Simulation summary

Formula  Space group  Method  Result
tetragonal Cu2InFeSe4  #121  DFT (r2SCAN)  lowest optical phonon at the zone centre (negative if imaginary) 61.78 cm⁻¹
hexagonal HgZn2S3  #186  hybrid DFT (HSE06)  volume 21.9 Å³/atom